Simulation summary

r2SCAN gives intermetallic MnPd2Au6 [No. 12] a bulk modulus of 154 GPa.